DFT results

AgZnIn2 in R-3m by DFT-PBEsol => bulk modulus 64 GPa
Pd<sub>2</sub>Zr<sub>3</sub>Si<sub>3</sub> in Cmcm, #63 by PET-OMat-S (machine-learned potential) => bulk modulus 152 GPa
mu-Ni<sub>7</sub>Ta<sub>6</sub> by EAM (force field) => bulk modulus 163 GPa
TiNbSb in P4/nmm by PET-OMat-S (machine-learned potential) => bulk modulus 132 GPa